Simulation summary

| Compound | Space group | Method | Remark | Energy relative to the composition-weighted average of MgB2 and CdB2 in their P6/mmm forms [meV atom⁻¹] |
|---|---|---|---|---|
| Mg3CdB8 | P6/mmm, #191 | vdW-DF-cx | doubtful: it includes the strain energy of another functional's geometry | 7.234 |